With rev-vdW-DF2//r2SCAN+rVV10, we obtain for benzene adsorbed on fluorinated monoclinic HfO2(-111), with 18.3 F per nm² (coverage 0.76 per nm², intact) (remark: not checked against measurements; the surface is metastable, as it has a lower form) an adsorption energy (negative if bound) of -0.43 eV.

With RPBE-D3//r2SCAN+rVV10, we obtain for H2O2 adsorbed on Si(111), with one H on each top Si atom (coverage 0.87 per nm², intact) (remark: not checked against measurements; at best metastable, as a reacted form is lower in r2SCAN+rVV10) an adsorption energy (negative if bound) of -0.13 eV.

Calculations on CF3COOH adsorbed on hydroxylated α-Al2O3(0001), with 15.3 bridging OH per nm² (coverage 0.73 per nm², intact) with rev-vdW-DF2//r2SCAN+rVV10 (remark: not checked against measurements; partly dissociated, with a bond stretched by over 18%) yield an adsorption energy (negative if bound) of -1.11 eV.

Calculations on (benzene)(1,3-cyclohexadiene)ruthenium adsorbed on α-cristobalite SiO2(101) with 2.4 OSiMe3 and 2.4 OH per nm² (coverage 0.61 per nm², intact) with r2SCAN+rVV10 (remark: not checked against measurements; one of several forms of this termination) yield an adsorption energy (negative if bound) of -0.53 eV.

Calculations on MoCl4 adsorbed on Mo(110) precovered with 10.7 O per nm² (1.12 nm² cell) with r2SCAN+rVV10//rev-vdW-DF2 (remark: the same calculation in rev-vdW-DF2 missed its lab check on clean surfaces; it may split as it lands; a ligand has nearly left the adsorbed molecule; the layer has a lower arrangement that the search missed) yield an adsorption energy (negative if bound) of -2.99 eV.

With HSE06-D3//r2SCAN+rVV10, we obtain for Hf(NEtMe)4 adsorbed on fluorinated monoclinic ZrO2(-111), with 18.0 F per nm² (coverage 0.75 per nm², intact) (remark: not checked against measurements; partly dissociated, with a bond stretched by over 18%; the surface is metastable, as it has a lower form; a bond of the surface opens) an adsorption energy (negative if bound) of -1.71 eV.

With r2SCAN+rVV10, we obtain for (2,4-dimethylpentadienyl)(ethylcyclopentadienyl)ruthenium adsorbed on bare Ru(0001) (coverage 0.99 per nm², intact) (remark: this method missed its lab check; partly dissociated, with a bond stretched by over 18%) an adsorption energy (negative if bound) of -2.80 eV.